First-principles data

crystal & space group & system & theory & remark & vacuum work function [eV] \\
\hline
rhombohedral Mg2Pd4AuBi(11-20) surface & R-3m & 4.5 Å thick film & r²SCAN+SOC & - & 4.14 \\
Pd5Cu4 & I4/mmm & (110) surface, 22.7 Å film & PBEsol & - & 5.11 \\
Co3Ga & - & (100) film, about 7 Å thick, with Sn for the outermost Ga & v2-sregTM & - & 4.57 \\
YPd2Au8 & - & (100) thin film, ca. 7 Å thick, in the ordered crystal's own setting & rev-vdW-DF2 & - & 5.06 \\
orthorhombic Ca3RhCu(001) surface & Pmmn & 6.5 Å thick film & GAM & - & 3.10 \\
tetragonal HfCuSiAs(100) surface & P4/nmm & 3.6 Å thick film & r²SCAN+SOC & - & 4.77 \\
LaCo2Ga5 & Immm & (010) surface, 10.2 Å film & MS-B86bl & - & 3.90 \\
cubic RuPdP(110) surface & F-43m & 7.8 Å thick film & optB88-vdW & - & 4.86 \\
UReB4 & Cmmm & (010) surface, 9.3 Å film & r2SCAN & - & 3.12 \\
orthorhombic RuAl2(001) surface & Fddd & 11.0 Å thick film & HSE06 & doubtful & 4.47 \\
orthorhombic SrZn2Al5(010) surface & Immm & 18.3 Å thick film & HSE06 & - & 4.03 \\
Mg5In2Sn2 & - & (001) film, about 12 Å thick (on the ordered crystal's own axes), with Ga for the outermost In & PBEsol & - & 3.79 \\